Computed values

r²SCAN on HSE06 geometries run on 4H-silicon carbide [No. 186], Si_C–F_C center, 4H polytype, charge 0, spin 1/2, on the quasi-cubic site of C and the quasi-cubic site of C, about C1 symmetry, nucleus: C with 4 Si at 1.86 to 1.91 Å, 1.86 Å from the atom with the most spin finished: local spin population from Voronoi analysis = 0.060 electrons
PBEsol on HSE06 geometries run on hafnia [No. 29], Y_Hf–Ti_Hf center, charge 0, spin 1/2, about C1 symmetry, nucleus: Y with 7 O at 2.14 to 2.55 Å, part of the defect, 4.67 Å from the atom with the most spin (remark: a lower, rearranged state exists; the electron may be partly the host's own) finished: local spin population from Voronoi analysis = 0.003 electrons